Simulation summary

Within PBEsol, CaTi2SnO6 [Fm-3m] is found to have a calculated E_gap of 1.37 eV. Within LDA, orthorhombic Ga3P2As [Imm2] is found to have a calculated E_gap of 1.27 eV.